First-principles data

## ZrAuZn4 (P6/mmm), -0.8% biaxial strain in the (11-20) plane
HSE12s+SOC results
calculated band-gap energy: 0.0 eV

## tetragonal ordered Mn2RuAl1.5Ga1.5 (I4/mmm, #139)
PBEsol+SOC results
calculated band-gap energy: 0.0 eV

## MgHg3RhNi (C2/m), at 8 GPa
GGA-PBEsol results
calculated band-gap energy: 0.0 eV

## orthorhombic SrCO3 (strontium carbonate) (Ama2, #40)
GGA-PBEsol results
calculated band-gap energy: 4.6 eV